Computed values

gaseous CoFCl(tmeda)⁺, quintet, cation of: chlorofluoro(tetramethylethylenediamine)cobalt | ωB97X-D3(BJ) | Hirshfeld charge on the Co atom: 0.50 e | Hirshfeld charge on the F atom: -0.23 e | Hirshfeld charge on the Cl atom: -0.11 e | Hirshfeld charge on the tetramethylethylenediamine ligand: 0.84 e | Hirshfeld spin population on the Co atom: 3.02 | Hirshfeld spin population on the F atom: 0.29
gaseous Co(CO)2(NO)(NMe3)⁺, doublet, cation of: dicarbonyl(nitrosyl)(trimethylamine)cobalt | ωB97X-D3(BJ) | Hirshfeld charge on the Co atom: 0.18 e | least positive Hirshfeld charge on one carbonyl ligand: 0.15 e | most positive Hirshfeld charge on one carbonyl ligand: 0.16 e | Hirshfeld charge on the nitrosyl ligand: 0.12 e | Hirshfeld charge on the trimethylamine ligand: 0.38 e | Hirshfeld spin population on the Co atom: 1.75